Simulation summary

Calculations on the (10-11) surface of Be3Rh2I12 (space group P622) with r2SCAN yield a surface energy per unit area of 0.07 J m-2.
With r2SCAN, we obtain for a (02-21) slab of Al$_{7}$CuZr$_{4}$ (space group R-3m, No. 166) a surface energy per unit area of 1.85 J m-2.